Simulation summary

NbWS3Se (#156) | rVV10 | density of states within about 0.4 eV of the Fermi level: 0.403 states/eV per atom | shear modulus (Hill average): 27.48 GPa | Young's modulus (Hill average): 70.68 GPa | elastic constant C11: 181.2 GPa | elastic constant C12: 54.78 GPa | elastic constant C13: 12.16 GPa
PbSnS2 (#38), +2% biaxial strain in the (001) plane | r2SCAN+rVV10 | lattice constant a: 4.229 Å | lattice constant b: 4.183 Å | lattice constant c: 11.54 Å | density: 6.344 g/cm³ | mean distance to the nearest neighbour: 2.618 Å | shortest distance from Sn to its first shell of neighbours: 2.517 Å; vs expt.: unstrained PbSnS2 (teallite, Pnma): density 6.5 g/cm³ (298 K, X-ray cell volume)
Sn6Si3C (#119), at 1 GPa | DFT (r2SCAN) | lattice constant a: 4.105 Å | lattice constant c: 30.53 Å | density: 5.220 g/cm³ | mean distance to the nearest neighbour: 2.484 Å | shortest distance from Si to its first shell of neighbours: 2.414 Å | longest distance from Si to its first shell of neighbours: 2.569 Å
Cs2Sr2AsSb (#99) | DFT (r2SCAN) | hole mass (harmonic mean over directions): 1.183 m_e | shear modulus (Hill average): 7.87 GPa | Young's modulus (Hill average): 20.50 GPa | elastic constant C11: 34.32 GPa | elastic constant C12: 5.30 GPa
In2Al2NAs3 (P-4m2) | LAK | formation energy: -0.34 eV per atom
C6H6N4O2 (#2), at 6 GPa | rVV10 (remark: doubtful: the cell isn't fully relaxed) | hole mass (harmonic mean over directions): 3.905 m_e
CdMg3S3Se (#38) | PET-MAD-S 1.6 (machine-learned potential) | formation energy: -1.42 eV per atom
BaCuTeF (#129) | WC | hole mass (harmonic mean over directions): 0.474 m_e
AgNCO (R3m) | QSGW | computed band gap: 5.05 eV
ScInAlN3 (#156), -1.2% uniaxial strain along [0001] | DFT (r2SCAN) | computed band gap: 1.37 eV
Fe3CoSi4 (R3), +1.2% biaxial strain in the (0001) plane | DFT (PBEsol) | density of states within about 0.2 eV of the Fermi level: 0.809 states/eV per atom | spin polarisation near the Fermi level: -1.41 % | largest spin moment on one atom: 0.675 μB | energy relative to the unstrained cell: 4.311 meV/atom | mean in-plane stress, positive in tension: 5.128 GPa
Nb5In3 (#65) | DFT (r2SCAN) (remark: without LO-TO splitting) | highest zone-center phonon: 240 cm⁻¹
MgVN2 (#166), spins alternating (10-11) planes | DFT (PBEsol) | density: 4.761 g/cm³ | mean distance to the nearest neighbour: 2.054 Å
Ti2Se (#194) | DFT (PBEsol) | bulk modulus: 122 GPa
UTi2 (#227) | SevenNet-l3i5 (machine-learned potential) | lowest optical phonon at the zone centre (negative if imaginary): -76.60 cm⁻¹
Mg4CdHgZn2Se8 (#6) | PET-MAD-S 1.6 (machine-learned potential) | volume: 26.1 Å³ per atom
VCu5 (#65) | PET-OMat-S (machine-learned potential) | volume: 12.3 Å³ per atom
PbGe2Si5 (#25) | r2SCAN+rVV10 | volume: 22.8 Å³ per atom
FeGa3 (#136) | DFT-LDA | computed band gap: 0.43 eV
Co4PtPd3 (#160) | DFT-LDA | computed band gap: 0.00 eV
monoclinic benzene (C6H6), at 1 GPa | HSE06+D3 (remark: doubtful: two programs disagree under rVV10) | change in volume: -8.335 %
alpha-quartz GeO2 (#152) | DD-r2SCANH | computed band gap: 7.45 eV; vs expt.: band gap 6.6 eV (hexagonal, quartz type)
HfZrLiCuSn4 (Pmm2) | r2SCAN-L | reflectance at 589 nm: 53.12 % | refractive index at 589 nm: 3.526 | extinction coefficient at 589 nm: 3.098 | refractive index at 193 nm: 0.997 | extinction coefficient at 193 nm: 2.541
GaAlBAs3 (#8) | DFT (PBEsol) | hole mass (harmonic mean over directions): 0.172 m_e | shear modulus (Hill average): 54.77 GPa | Young's modulus (Hill average): 135.5 GPa | Poisson's ratio (Hill average): 0.237 | Vickers hardness (empirical estimate): 8.270 GPa
PbSb2O6 (#162), +1.5% uniaxial strain along [1-100], other dimensions held | HSE06@PBE | computed smallest direct gap: 3.408 eV
Ge2N2O (Cmc21), +2% uniaxial strain along [010] | PBE0@PBE | computed smallest direct gap: 5.095 eV
Al2TiO5 (#58), +3% biaxial strain in the (010) plane | DFT (PBEsol) | volume: 12.1 Å³ per atom
CoFe6 (R-3m), on the lattice of CoCu6 | DFT (PBEsol) | density of states within about 0.2 eV of the Fermi level: 1.625 states/eV per atom | spin polarisation near the Fermi level: -6.61 % | largest spin moment on one atom: 2.369 μB
Mg4Pd3In (#123) | DFT (r2SCAN) | computed band gap: 0.00 eV
Na2Ta2Se3S (#156) | hybrid DFT (HSE06) | computed band gap: 0.92 eV
Fe2CoNi3 (P2/m) | DFT-LDA | formation energy: -0.03 eV per atom
3R-TaS2 | MN15-L | density of states within about 0.2 eV of the Fermi level: 0.754 states/eV per atom | mean Fermi velocity: 2.661 10⁵ m/s